Task: estimate the r²SCAN on r²SCAN+rVV10 geometries result for a surface O atom (bonded to 2 La, and to C of the adsorbate; 1.2 Å above the adsorbate-free surface's top heavy atom) beside reacted hexafluorobutadiene (split into 3 × F (on La) and C4F3 (on La and O)) on pristine hexagonal La₂O₃(0001) (θ = 0.83 nm⁻²) (remark: other products may be lower).
Answer: Bader charge of O (ground state) -1.28 e

Task: estimate the HSE06 result for Si_Ga-Zn_Ga in monoclinic Ga₂O₃ (charge +1, spin 1/2, on the Ga site with 4 O at a mean 1.84 Å and the Ga site with 4 O at a mean 1.84 Å, about C1 symmetry, nucleus: Ga with 4 O at 1.82 to 1.87 Å, 3.26 Å from the atom with the most spin) (remark: the sign means little, as η is near 1).
Answer: quadrupole coupling eQVzz/h of ⁶⁹Ga 19.5 MHz and field-gradient asymmetry η 0.96

Q: What does PBE0-D3(BJ)//ωB97X-D3(BJ) give for the gas-phase ligand exchange Al(CH3)2Cl + SiCl(CH3)3 → Al(CH3)Cl2 + Si(CH3)4 (remark: not checked against measurements)?
A: The activation enthalpy at 298 K (from separated reactants, singlet path) is 76.5 kJ/mol.

Q: What does optB88-vdW//rev-vdW-DF2 give for Ni(CO)₄/CO-covered δ-Ni₂Si(100) (b < a < c, Ni-terminated, 3.8 CO/nm²) (surface cell area 1.05 nm²) (remark: the same calculation in rev-vdW-DF2 missed its lab check on clean surfaces; the layer rearranges into a higher form than its reference, and a lower one may exist; it may split as it lands)?
A: The adsorption energy (negative if bound) is -1.85 eV.